Computed values

Ta3MoN2 (P3m1) by PET-OMAD-S (machine-learned potential) → volume 12.8 Å³/atom
AlInPAs (Pmm2) by MACE-MPA-0 (machine-learned potential) → volume 24.8 Å³/atom
Mo₄Te₇Se (Cm), biaxial ε∥ = -3.6%, (100) plane by r2SCAN+rVV10 → maximum first-shell bond length around tellurium 2.709 Å, relative change in the (100) interplanar spacing 1.970 %
PbAgSr (P-62m) by r2SCAN+SOC → volume 28.2 Å³/atom
Ni₄CoPtFe₂ (P4/mmm) by r2SCAN → formation energy -0.16 eV per atom
Ge₂SSe₃ (P-1) by rev-vdW-DF2 → electronic density of states near the Fermi level (within about 0.4 eV) 0.417 states/eV per atom
CoOsZr₂ (R-3m), biaxial ε∥ = -3%, (110) plane by HSE06 (remark: not the ground state) → volume 16.7 Å³/atom
CoFe₃Hf₄ (Pmmm) by PBEsol → electronic density of states near the Fermi level (within about 0.2 eV) 0.616 states/eV per atom, DOS spin polarization near EF 41.30 %, maximum local spin moment 0.580 μ_B, spin-orbit-induced magnetic anisotropy energy (positive for an easy axis) 0.001 meV per atom, magnetocrystalline anisotropy constant K (K > 0 for an easy axis) 0.012 MJ/m³, μ_orb of the most magnetic element 0.040 μ_B
Ni₅PtCoFe (Pmm2) by r2SCAN → electronic density of states near the Fermi level (within about 0.2 eV) 0.798 states/eV per atom, DOS spin polarization near EF -62.83 %, maximum local spin moment 3.030 μ_B
NaAuTeSe2 (C2/c) by PET-OMat-S+D3(BJ) (machine-learned potential) → volume 25.8 Å³/atom
Ir₃Re (P6₃/mmc) by r2SCAN → formation energy -0.14 eV per atom
NiAuSb4 (P4/mmm) by TM → volume 23.2 Å³/atom
Ti4FeNi3 (P4/mmm) by EAM (force field) → lowest ω_opt(Γ) (< 0 if imaginary) 101.8 1/cm
LuLi₂NaP₂ (P-3m1) by MACE-MPA-0 (machine-learned potential) → C44 46.13 GPa, ν_VRH 0.184, longitudinal wave speed cL in a polycrystal 5.115 km s⁻¹, polycrystalline transverse sound velocity 3.184 km s⁻¹, ΘD (elastic) 402.1 K
Sb₄SeS (P-3m1) by LDA (remark: doubtful: it includes the strain energy of another functional's geometry) → formation energy -0.14 eV per atom
Ta₂Sr₃O₃S₄ (P6₃) by PBEsol → volume 20.1 Å³/atom